ZnSe:Li (F-43m, [Li] = 1.4×10²¹ cm⁻³, 6.25% of the Zn sublattice), periodically repeated neutral dopants, lattice constants fixed at the undoped r2SCAN values, no SOC / TASK on r2SCAN geometries (remark: not checked against measurements) / band velocity relative to the undoped band's (corrected for the array's band folding, at the Fermi surface) 0.93 / spectral weight kept by the unfolded band (at the Fermi surface) 92 % / share of the band on Li (at the Fermi surface) 0.7 % / share of the band on the replaced atom before doping (at the Fermi surface) 1.5 %
GaAs (space group F-43m) doped with 6.9×10²⁰ cm⁻³ Al occupying 3.12% of the Ga sublattice, periodically repeated neutral dopants, lattice constants fixed at the undoped r2SCAN values, no SOC / TASK on r2SCAN geometries (remark: not checked against measurements) / band velocity relative to the undoped band's (corrected for the array's band folding, conduction band, at the level that one electron per dopant would reach) 0.99 / spectral weight kept by the unfolded band (conduction band, at the level that one electron per dopant would reach) 98 % / share of the band on Al (conduction band, at the level that one electron per dopant would reach) 0.6 % / share of the band on the replaced atom before doping (conduction band, at the level that one electron per dopant would reach) 1.9 %
GaP (space group F-43m) doped with 3.9×10²⁰ cm⁻³ Sn occupying 1.56% of the Ga sublattice, periodically repeated neutral dopants, lattice constants fixed at the undoped r2SCAN values, no SOC / TASK on r2SCAN geometries (remark: not checked against measurements; its carriers are neither clearly free nor bound) / band velocity relative to the undoped band's (corrected for the array's band folding, conduction band, at the level that one electron per dopant would reach) 0.89 / spectral weight kept by the unfolded band (conduction band, at the level that one electron per dopant would reach) 65 % / share of the band on Sn (conduction band, at the level that one electron per dopant would reach) 12 % / share of the band on the replaced atom before doping (conduction band, at the level that one electron per dopant would reach) 0.9 %
Zn2SnO4 (P4122) with W on 3.12% of the Zn sites (7.7×10²⁰ cm⁻³), periodic array of neutral dopants, site beside 6 O, at the undoped r2SCAN lattice, site symmetry 2, no spin-orbit coupling / LAK on r2SCAN geometries (remark: not checked against measurements) / band velocity relative to the undoped band's (corrected for the array's band folding, at the Fermi surface) 0.98 / spectral weight kept by the unfolded band (at the Fermi surface) 98 % / share of the band on W (at the Fermi surface) 1.3 % / share of the band on the replaced atom before doping (at the Fermi surface) 0.6 %
BP:Be (F-43m, [Be] = 2.7×10²¹ cm⁻³, 6.25% of the B sublattice), periodically repeated neutral dopants, lattice constants fixed at the undoped r2SCAN values, no SOC / TASK on r2SCAN geometries (remark: not checked against measurements) / band velocity relative to the undoped band's (corrected for the array's band folding, at the Fermi surface) 0.98 / spectral weight kept by the unfolded band (at the Fermi surface) 83 % / share of the band on Be (at the Fermi surface) 5.4 % / share of the band on the replaced atom before doping (at the Fermi surface) 2.6 %
Zr-substituted α-Ga2O3 (R-3c) ([Zr] = 1.3×10²¹ cm⁻³, 3.12% of Ga sites), periodically repeated neutral dopants, lattice constants fixed at the undoped r2SCAN values, no SOC / TASK on r2SCAN geometries (remark: not checked against measurements) / band velocity relative to the undoped band's (corrected for the array's band folding, at the Fermi surface) 0.89 / spectral weight kept by the unfolded band (at the Fermi surface) 86 % / share of the band on Zr (at the Fermi surface) 6.7 % / share of the band on the replaced atom before doping (at the Fermi surface) 1.7 %
2H-WSe2 (space group P63/mmc) with Ru replacing 4.17% of the W atoms (6.7×10²⁰ cm⁻³), bulk van der Waals crystal, ordered neutral dopants, lattice fixed at undoped-host r2SCAN+rVV10 values, mm2 (C2v) site, without spin-orbit coupling / HSE06 on r2SCAN+rVV10 geometries (remark: not checked against measurements; another form is close in energy, and other methods may prefer it) / band velocity relative to the undoped band's (corrected for the array's band folding, conduction band, at the level that one electron per dopant would reach) 1.02 / spectral weight kept by the unfolded band (conduction band, at the level that one electron per dopant would reach) 60 % / share of the band on Ru (conduction band, at the level that one electron per dopant would reach) 3.1 % / share of the band on the replaced atom before doping (conduction band, at the level that one electron per dopant would reach) 3.2 %
GaN (P63mc) with Cl on 2.78% of the N sites (1.2×10²¹ cm⁻³), periodic array of neutral dopants, at the undoped r2SCAN lattice, no spin-orbit coupling / HSE06 on r2SCAN geometries (remark: not checked against measurements) / band velocity relative to the undoped band's (corrected for the array's band folding, at the Fermi surface) 0.97 / spectral weight kept by the unfolded band (at the Fermi surface) 77 % / share of the band on Cl (at the Fermi surface) 0.7 % / share of the band on the replaced atom before doping (at the Fermi surface) 1.8 %
InGaZnO4 (space group R3m) doped with 1.4×10²¹ cm⁻³ Re on 11.1% of the In sites, crystalline, Ga and Zn in distinct layers, ordered neutral dopants, lattice constants fixed at pristine r2SCAN values, SOC neglected / TASK on r2SCAN geometries (remark: not checked against measurements) / band velocity relative to the undoped band's (corrected for the array's band folding, at the Fermi surface) 0.90 / spectral weight kept by the unfolded band (at the Fermi surface) 88 % / share of the band on Re (at the Fermi surface) 7.6 % / share of the band on the replaced atom before doping (at the Fermi surface) 2.8 %
GaP:Sn (F-43m, [Sn] = 1.5×10²¹ cm⁻³, 6.25% of the Ga sublattice), periodically repeated neutral dopants, lattice constants fixed at the undoped r2SCAN values, no SOC / HSE06 on r2SCAN geometries (remark: not checked against measurements) / band velocity relative to the undoped band's (corrected for the array's band folding, at the Fermi surface) 1 / spectral weight kept by the unfolded band (at the Fermi surface) 88 % / share of the band on Sn (at the Fermi surface) 12 % / share of the band on the replaced atom before doping (at the Fermi surface) 3.8 %
InAs (F-43m) with Cl on 3.12% of the As sites (5.6×10²⁰ cm⁻³), periodic array of neutral dopants, at the undoped r2SCAN+rVV10 lattice, site symmetry mm2, no spin-orbit coupling / LAK on r2SCAN geometries (remark: not checked against measurements; the host is distorted throughout the cell) / band velocity relative to the undoped band's (corrected for the array's band folding, conduction band, at the level that one electron per dopant would reach) 0.80 / spectral weight kept by the unfolded band (conduction band, at the level that one electron per dopant would reach) 71 % / share of the band on Cl (conduction band, at the level that one electron per dopant would reach) 0.5 % / share of the band on the replaced atom before doping (conduction band, at the level that one electron per dopant would reach) 1.1 %
BAs:Te (F-43m, [Te] = 1.1×10²¹ cm⁻³, 3.12% of the As sublattice), periodically repeated neutral dopants, lattice constants fixed at the undoped r2SCAN values, no SOC / HSE06 on r2SCAN geometries (remark: not checked against measurements) / band velocity relative to the undoped band's (corrected for the array's band folding, at the Fermi surface) 0.99 / spectral weight kept by the unfolded band (at the Fermi surface) 96 % / share of the band on Te (at the Fermi surface) 7.1 % / share of the band on the replaced atom before doping (at the Fermi surface) 1.7 %
InGaZnO4 (R3m) with Te on 11.1% of the Ga sites (1.4×10²¹ cm⁻³), crystal with Ga and Zn in separate layers, periodic array of neutral dopants, at the undoped r2SCAN lattice, site symmetry m, no spin-orbit coupling / TASK on r2SCAN geometries (remark: not checked against measurements; another form is close in energy, and other methods may prefer it) / band velocity relative to the undoped band's (corrected for the array's band folding, conduction band, at the level that one electron per dopant would reach) 0.95 / spectral weight kept by the unfolded band (conduction band, at the level that one electron per dopant would reach) 80 % / share of the band on Te (conduction band, at the level that one electron per dopant would reach) 3.9 % / share of the band on the replaced atom before doping (conduction band, at the level that one electron per dopant would reach) 2.1 %
AlAs (space group F-43m) doped with 3.4×10²⁰ cm⁻³ Be occupying 1.56% of the Al sublattice, periodically repeated neutral dopants, lattice constants fixed at the undoped r2SCAN values, no SOC / TASK on r2SCAN geometries (remark: not checked against measurements) / band velocity relative to the undoped band's (corrected for the array's band folding, at the Fermi surface) 0.97 / spectral weight kept by the unfolded band (at the Fermi surface) 94 % / share of the band on Be (at the Fermi surface) 0.8 % / share of the band on the replaced atom before doping (at the Fermi surface) 0.2 %
2H-MoTe2 (space group P63/mmc) with S replacing 1% of the Te atoms (2.6×10²⁰ cm⁻³), layered bulk, neutral dopants in a periodic supercell, undoped r2SCAN+rVV10 lattice parameters, without SOC / TASK on r2SCAN+rVV10 geometries (remark: not checked against measurements) / band velocity relative to the undoped band's (corrected for the array's band folding, conduction band, at the level that one electron per dopant would reach) 1.02 / spectral weight kept by the unfolded band (conduction band, at the level that one electron per dopant would reach) 92 % / share of the band on S (conduction band, at the level that one electron per dopant would reach) 0.1 % / share of the band on the replaced atom before doping (conduction band, at the level that one electron per dopant would reach) 0.2 %